First-principles data

MgZnO2 in P-4m2, at 3 GPa
functional: DFT-PBEsol
remark: without LO-TO splitting
highest-frequency Γ mode without LO–TO splitting: 559 cm^-1

Hg$_2$Zn$_3$S$_2$Se$_3$ in No. 160
functional: PET-OMat-S (machine-learned potential)
remark: without LO-TO splitting
highest-frequency Γ mode without LO–TO splitting: 300 cm^-1

GdCoSi in No. 129
functional: DFT-r2SCAN
remark: without LO-TO splitting
highest-frequency Γ mode without LO–TO splitting: 372 cm^-1

ZrPtPdZn in No. 44
functional: PET-OMat-S (machine-learned potential)
remark: without LO-TO splitting
highest-frequency Γ mode without LO–TO splitting: 177 cm^-1

NbTiSi2 in Amm2
functional: PET-MAD-S 1.6 (machine-learned potential)
remark: without LO-TO splitting
highest-frequency Γ mode without LO–TO splitting: 460 cm^-1

MgIn2SnAs4 in I-42m, at 2 GPa
functional: DFT-HSE06
remark: without LO-TO splitting
highest-frequency Γ mode without LO–TO splitting: 305 cm^-1

ZnAlSbS in No. 160
functional: DFT-PBEsol
remark: without LO-TO splitting
highest-frequency Γ mode without LO–TO splitting: 407 cm^-1

La$_2$Cu$_2$Sn in No. 71
functional: DFT-HSE06
remark: without LO-TO splitting
highest-frequency Γ mode without LO–TO splitting: 153 cm^-1

V$_2$CPb in No. 194
functional: PET-OMat-S (machine-learned potential)
remark: without LO-TO splitting
highest-frequency Γ mode without LO–TO splitting: 640 cm^-1

CoPd7 in I4/mmm
functional: MACE-MPA-0 (machine-learned potential)
remark: without LO-TO splitting
highest-frequency Γ mode without LO–TO splitting: 203 cm^-1

ZrMo$_2$O$_8$ in No. 15
functional: DFT-PBEsol
remark: without LO-TO splitting
highest-frequency Γ mode without LO–TO splitting: 1004 cm^-1

Na$_2$CaGeCl$_6$ in No. 146, under biaxial strain of -0.75% in the (0001) plane
functional: DFT-PBEsol
remark: without LO-TO splitting
highest-frequency Γ mode without LO–TO splitting: 241 cm^-1

InGaSTe in No. 164, -1.5% biaxial (0001) strain at constant perpendicular cell length
functional: r2SCAN+D3(BJ)
remark: doubtful: differences from other cells or methods may come from unequal k-meshes, smearings or other settings; without LO-TO splitting
highest-frequency Γ mode without LO–TO splitting: 290 cm^-1

SiGe$_7$ in No. 121
functional: GFN1-xTB (tight binding)
remark: without LO-TO splitting
highest-frequency Γ mode without LO–TO splitting: 304 cm^-1

PdAlSb in No. 216, with the lattice vectors of NiAlSb
functional: DFT-PBEsol
remark: without LO-TO splitting
highest-frequency Γ mode without LO–TO splitting: 281 cm^-1

Cd$_5$HgTe$_6$ in No. 156
functional: DFT-PBEsol
remark: without LO-TO splitting
highest-frequency Γ mode without LO–TO splitting: 159 cm^-1